DFT results

Compound & System & Theory & Remark & ΔE$_{form}$ (-2% biaxial strain, (001) plane, q = +1, E$_{F}$ at VBM) [meV] \\
\hline
monoclinic Ga$_{2}$O$_{3}$ & $\mathrm{Ti_{Ga}}$-$\mathrm{Ca_{Ga}}$ pair, in its lowest form at each charge & HSE06 & the supercell may bias an open shell's anisotropy; it may have changed its form; not checked against measurements & 454 \\